First-principles data

Within PBE, Al$_4$GaAs$_3$Sb$_2$ [R3m, #160] is found to have an energy of mixing from Ga5As3Sb2 and Al5As3Sb2 in the R3m structure of 11.23 meV/atom.